Simulation summary

1. Ga vacancy with added 3 H near the interface of Al2O3 on GaN(0001), in the GaN, 0.8 Å away from interface 1 with Al2O3, gallium face (0001): r2SCAN (remark: one site in one model; not checked against measurements) binding energy (positive if bound) relative to 3 separate atoms of interstitial H 5.1 Å into the GaN (Fermi level at mid-gap of GaN) 9.43 eV
2. the reaction Cu(iPr-amd)* → Cu* + iPr-amd* on Al-terminated θ-CuAl2(001) precovered with 1.1 iPr-amd per nm², 1.83 nm² cell, iPr-amd: N,N'-diisopropylacetamidinate: harmonic transition-state theory on rev-vdW-DF2 (remark: this method missed its lab check on clean surfaces' barriers; the barrier may be too high, as the path starts above the reactants' lowest state; the saddle has no imaginary mode on a rigid slab; the surface itself rearranges; the layer rearranges into a higher form than its reference, and a lower one may exist; may be too fast, as any rise to the separated fragments isn't counted) log10 k_fwd (s⁻¹) at 200 °C 1.9, log10 k_fwd (s⁻¹) at 300 °C 3.9, log10 k_fwd (s⁻¹) at 400 °C 5.4, decadic logarithm of the reactive sticking coefficient at 300 °C in the absence of blocking by the layer 0.0
3. gas-phase reaction CoCp2 + C6H5OH → Co(OC6H5)Cp + CpH, second reactant: a molecular model of a phenolic hydroxyl; surface modeled: an oxidised carbon mask, or a resist: ωB97X-D3(BJ) r(H–C) for the bond formed in the second product 1.11 Å, Mayer bond order of the second product's new hydrogen–carbon bond 0.92
4. amorphous Ga-Zn oxide (Ga:Zn = 1:2), Ga atom (bonded to 4 O; 2.75 Å from the defect) at an O vacancy with one H 3.9 Å away (charge -1; as H on metal; the missing O was bonded to 4 Zn; the metals nearest to the vacant site are Zn at 1.6 Å, Zn at 1.8 Å, Zn at 1.9 Å, Zn at 2.1 Å and Zn at 2.9 Å): HSE06 on r2SCAN geometries (remark: such values missed their lab check; a learned potential made the glass; it may ionize in a larger cell; metals trap two of the electrons, and in HSE06 such forms are almost never as stable as charge +1) ⁷¹Ga QCC (C_Q) 11.4 MHz
5. the fifth transition state in the aqueous cleavage of the Si-N bond of Si(NH2)F2-NHSiH3 (a cluster model of silicon nitride) by H2F3⁻, 3 further explicit waters, etchant at 1 mol/L, associative path; at this point: Si-N breaks: ωB97M-V/SMD//B3LYP-D4 Si-N WBO (bond to leaving group) 0.05, q_IAO(central Si) 2.00 e, intrinsic atomic orbital (IAO) charge of the departing nitrogen -1.02 e
6. a-InGaO (In:Ga = 3:1), O atom (bonded to 2 In and 1 Ga; 2.80 Å from the defect) at an O vacancy holding two H (charge +2; as one H on metal and a hydroxyl; the missing O was bonded to 2 In and 2 Ga; nearest metals Ga at 1.8 Å, In at 2.4 Å, Ga at 2.4 Å, In at 2.4 Å and Ga at 3.4 Å): r2SCAN (remark: not checked against measurements; a learned potential made the glass; without the cell's charged background, about 0.2 eV higher per unit of positive charge; with the core hole its sign may differ) O 1s binding energy shift without final-state effects, relative to the O average in the defect-free film 0.01 eV, initial-state O 1s core-level shift (CLS) from the same atom's binding energy in the pristine structure 0.10 eV
7. acid hydrolysis of the Si-C bond of SiF3-CH2Cl by H3O⁺ in water (cluster model of an as-deposited or plasma-treated low-k film), 3 extra explicit H2O, [etchant] = 1 M, associative pathway: B3LYP-D4/C-PCM (remark: this method missed its lab check; probably too high, as the hydronium must stay beside the bond) ΔG at 25 °C from the lower to the upper of the two points defining the ωB97M-V barrier 187.0 kJ mol⁻¹
8. reaction Si2H6* → 2 SiH3* on Rh(111) precovered with 2.5 Me-amd per nm², 1.57 nm² cell, Me-amd: N,N'-dimethylacetamidinate: r2SCAN+rVV10//rev-vdW-DF2 (remark: the same calculation in rev-vdW-DF2 missed its lab check on clean surfaces' barriers; the path may rise further; only an estimate, as no saddle converged; the slab's lower magnetic state isn't used; further bonds break past the saddle) ETS − E(gas-phase reactant) -0.27 eV
9. antipolar orthorhombic Pbca HfO2 with cation fractions of 3.12% yttrium and 3.12% vanadium, no applied stress, one SQS realization with cell contents Hf30YVO64: r2SCAN+rVV10 cell volume divided by the number of cation sites 32.86 Å^3
10. monoclinic HfO2 (P21/c), Pd on Hf's site, charge +2, spin 1, about C1 symmetry, nucleus: O with 3 Hf at 2.06 to 2.12 Å, 4.68 Å from the atom with the most spin: r2SCAN on HSE06 geometries (remark: in a test radical the isotropic part was over 25% off the all-electron value) ¹⁷O A_iso -9.01 MHz, anisotropic ¹⁷O hyperfine coupling constant b (A∥ = a + 2b) -9.25 MHz
11. single adatom of Y on a one-layer-thick WS2 sheet: rev-vdW-DF2 (remark: the same calculation in r2SCAN+rVV10 missed its lab check on metal adatoms) Ead, free-atom reference (negative for exothermic adsorption) -1.924 eV
12. Si3N4 on the polar faces of GaN, Si atom (bonded to 4 N at 1.70 to 1.80 Å; 1.8 Å from the defect's centre; 2.6 Å into the amorphous Si3N4 from the interface at the Ga face (0001) of GaN) at an N dangling bond (backed by two Si) (charge -1; 3.2 Å into the amorphous Si3N4 from the interface at the Ga face (0001) of GaN) in a stack: HSE06 (remark: one small model of the interface; the defect has rebonded away from its first site) ground-state intrinsic atomic orbital charge q_IAO of Si 1.47 e
13. slab of Si(111) in which every first-layer atom is bonded to one OH, etch step (*Si)3Si(OH) + H2O(g) + H2O(g) → (*Si)2Si(OH)2 + *SiH + H2O(g) (H2O breaking the Si-Si back bond, with a second H2O as the proton's relay), periodic slab with a lateral area of 1.15 nm²: HSE06-D3(BJ)//r2SCAN+rVV10 (remark: r2SCAN+rVV10 missed its lab check on barriers; a barrierless path may exist; a higher saddle may lie on the way; the saddle covers only a later part of the step) barrier height ΔE‡ above the adsorbed pre-reaction complex 2.67 eV, E(TS) − E(separated reactants) 1.02 eV
14. 4H-SiC, defect pair of substitutional Mg on the Si site and H at an interstitial site (Mg_Si–H_i), k configuration on the Si sublattice, M(q = 0) = 1 μ_B, M(q = -1) = 0 μ_B: r2SCAN (remark: such energies were too low in their lab check) vertical transition energy for radiative electron capture, initial charge state 0 1.95 eV, E_opt (vertical), electron photoionization to the conduction band from charge -1 2.36 eV, vertical emission energy for radiative hole capture at charge state -1 0.25 eV, E_opt (vertical), hole photoionization to the valence band from charge 0 0.65 eV
15. reaction of HF and H3O⁺ with GeH(OH)2-GeH3 in water breaking the Ge-Ge bond (cluster model of Ge), 3 extra explicit H2O, [preassociated etchant] = 1 M, associative alternative to the lowest-energy path found: ωB97M-V/C-PCM//B3LYP-D4 (remark: this method missed its lab check; ωB97M-V's barriers for Ge and SiGe are far above those from measured etch rates) largest free energy barrier at 25 °C measured from the reactants or any preceding minimum 181.2 kJ mol⁻¹
16. cubic C (No. 227), C-site B at a full 60° dislocation, Burgers vector 1/2⟨110⟩, line along ⟨110⟩, glide plane (111), core structure: glide set, with a 5/7 ring and its core atoms paired along the line, one defect per 10.1 Å of line: r2SCAN B nearest-neighbour distance at the dislocation core (q = -1) 1.58 Å, q_Löwdin(B) at the dislocation core, defect charge q = -1 0.00 e, separation between the most favourable binding site and the centre of the dislocation core in charge state -1 1.7 Å, percentage excess in Voronoi volume, in the pristine core, at its preferred site in charge state -1 23.7 %
17. AlN(0001), with three F for every four top Al atoms, surface F atom (bonded to Al; 0.1 Å below the adsorbate-free surface's top heavy atom; one of 5 alike) beside intact adsorbed HNMe2, coverage 1.00 per nm²: HSE06 ΔSCF on r2SCAN+rVV10 geometries (remark: its lab check passed, but had no case like this; the slab has an unscreened polarization field; the slab's own field lowers the top's lines by roughly 0.55 eV against the substrate's; a bond of the surface opens) F 1s BE (vs. E_vac of the adsorbate-free surface, one-point calibration to experiment) 690.41 eV
18. Si0.5Ge0.5(100)(2×1) with two Cl per dimer (one on each atom), etch step (*Ge)GeCl3 + HCl(g) → *GeH + GeCl4(g) (HCl breaking the last Ge-Ge back bond; once the site has reacted with 2 Cl2), at the Ge initially coordinated to three Cl (2.17, 2.17, 2.18 Å) and one Ge (2.57 Å), cleavage of its 2.57 Å bond, 1.22 nm² surface cell: r2SCAN+rVV10 (remark: includes the strain of a crowded layer; may include the relief of strain in an etched pit; one random arrangement of the alloy) ZPE(separated products) − ZPE(separated reactants) 0.04 eV
19. AlAs (F-43m) with Te on 3.12% of the As sites (6.8×10²⁰ cm⁻³), periodic array of neutral dopants, at the undoped r2SCAN lattice, no spin-orbit coupling: r2SCAN (remark: not checked against measurements) penetration of the Fermi level into the rigid conduction band of the undoped host filled with as many electrons 0.328 eV, D(EF) for rigid bands of the pure host at matched electron density 3.6e+21 per eV per cm³
20. h-BN (No. 194), defect pair of substitutional Be on the B site and N on the B site (BeB–NB), at the measured lattice, charge +1, atom: B with 3 N at 1.42 to 1.51 Å, 2.5 Å from the defect: r2SCAN ΔSCF (remark: such values missed their lab check, which had only other elements) B 1s binding energy shift with respect to the pristine bulk 1.85 eV, initial-state term of ΔEB(B 1s) (defective minus perfect crystal) 1.94 eV, core-hole screening component of the boron 1s XPS chemical shift vs. the defect-free crystal -0.09 eV
21. β-Ga2O3 (010) surface without adsorbates, Cl atom (bonded to O of the surface) of reacted Cl2 (split into Cl (on O) and Cl (on Ga)), adsorbate coverage of 0.73 per nm²: r2SCAN ΔSCF on r2SCAN+rVV10 geometries (remark: not checked against measurements; the surface is metastable, as it has a lower form; other products may be lower) ΔBE_initial(Cl 2p3/2) vs Cl bonded to Cl in gas-phase Cl2 1.54 eV
22. orthorhombic ZrSi2 (No. 63), freestanding 1.1 nm (001) film, 6-atomic-layer film with current flowing along [1-10] at 300 K: RPBE on rescaled r2SCAN geometries (remark: not checked against measurements) Sharvin conductance per unit width 3.90 G₀/nm, ballistic conductance per unit area 0.273 ×10¹⁵ S/m², bulk-normalized ballistic conductance per area 1.18, σ/σ_bulk in the constant relaxation time approximation with τ = τ_bulk 1.25
23. bixbyite Y2O3, substitutional Hf on the Y site (HfY), charge 0, spin 1/2, on the Y site with 6 O at a mean 2.28 Å, about C1 symmetry, nucleus: O with 1 Hf at 2.06 Å and 3 Y at 2.30 to 2.37 Å, 2.37 Å from the atom with the most spin: PBEsol on HSE06 geometries ¹⁷O A_iso -15.1 MHz, anisotropic ¹⁷O hyperfine coupling constant b (A∥ = a + 2b) -2.24 MHz, ¹⁷O quadrupolar coupling constant CQ -0.96 MHz, Voronoi spin population of the atom 0.052 electrons
24. cubic ScAl (No. 221), Ge diffusing by the vacancy mechanism, occupying the Al lattice site, associated with a missing Al atom: r2SCAN Bader atomic charge of germanium in the transition-state configuration -1.90 e, magnetic moment of Ge at the transition state 0 Bohr magnetons, relaxation volume at the saddle point 7.0 Å^3, minimum Ge-Sc distance at the transition state 2.84 Å, minimum Ge-Al distance at the transition state 3.40 Å